Computed values

Within r2SCAN, TaGe (Immm) is found to have a ΔH<sub>f</sub> of -0.25 eV per atom.